Pd₃V₂Sb₄ (space group No. 194) by GGA-PBE => ΔEf -0.30 eV per atom
Y₂OTe₂ (space group No. 187) by GGA-PBEsol (remark: doubtful: it includes the strain energy of another functional's geometry) => ΔEf -1.90 eV per atom
Au2CdSiSe4 (space group I-4) by PET-MAD-S 1.6 (machine-learned potential) => ΔEf -0.27 eV per atom
InAl₅As₆ (space group No. 157) by GGA-PBE => ΔEf -0.44 eV per atom
In₂B₂N₃As (space group No. 187) by MACE-MPA-0 (machine-learned potential) (remark: doubtful: it includes the strain energy of another functional's geometry) => ΔEf 0.60 eV per atom
SrCaZr2O6 (space group P4/mmm) by PW91 => ΔEf -3.36 eV per atom
LaAlO₃ (LAO) (space group No. 140) by r²SCAN (remark: doubtful: it includes the strain energy of another functional's geometry) => ΔEf -3.69 eV per atom; vs measured: La2Al2O6 (R-3c): formation enthalpy -3588 kJ/mol, or -3.7185 eV/atom (298 K)
TaSnS₃Se (space group No. 156) by LDA (remark: doubtful: it includes the strain energy of another functional's geometry) => ΔEf -0.62 eV per atom
Mg2CdZnO4 (space group P3m1), P3m1 order with 10% unlike pairs by SevenNet-0 (machine-learned potential) => ΔEf -1.92 eV per atom
ThRu₂Ge₂ (space group No. 139) by GGA-PBEsol => ΔEf -0.71 eV per atom
Co₃PtSi₄ (space group No. 146) by WC (remark: doubtful: it includes the strain energy of another functional's geometry) => ΔEf -0.56 eV per atom
BAl₂P₂As (space group No. 44) by PET-OMAD-S (machine-learned potential) => ΔEf -0.33 eV per atom
In2GaAlS6 (space group Cm) by GGA-PBE => ΔEf -0.64 eV per atom
CsBe3FeF9 (space group P1) by PBE+U => ΔEf -3.33 eV per atom
NbSTe (space group No. 187) by PBE+D3(BJ) => ΔEf -0.77 eV per atom
Hg₂CdTe₃ (space group No. 44) by LDA (remark: doubtful: it includes the strain energy of another functional's geometry) => ΔEf -0.17 eV per atom